TASK run on O vacancy with 2 N in place of 2 O beside it near the interface of Al2O3 on Al0.25Ga0.75N(0001), 0.8 Å into the amorphous Al2O3 from interface 1, the Ga face, (0001), of Al0.25Ga0.75N against Al2O3 (remark: one site in one model; the glass itself may hold the carrier; the same calculation in HSE06 missed its lab check) finished: thermodynamic charge transition level ε(+1/0) referenced to the Al0.25Ga0.75N valence band maximum = 0.75 eV
DFT-r2SCAN run on Ga vacancy near the Si3N4 interface on both polar faces of Al0.25Ga0.75N, 3.9 Å into the Al0.25Ga0.75N from interface 2, the N face, (000-1), of Al0.25Ga0.75N against Si3N4, at a site bonded to 4 N (remark: one site in one model; a nearby site is lower; a lower state of another sort isn't counted; the same calculation in HSE06 missed its lab check) finished: thermodynamic charge transition level ε(0/-1) referenced to the Al0.25Ga0.75N valence band maximum = 1.23 eV